Computed values

barium calcium palladium oxide Ba2CaPd3O6 in Fmmm, No. 69, neutral missing calcium atom (V_Ca), Ca-rich by r2SCAN meta-GGA => E_f 6.9 eV